Simulation summary

PbZnS2 (11-20) in No. 160, 7.8 Å film
functional: GGA-PBEsol
electron affinity: 3.52 eV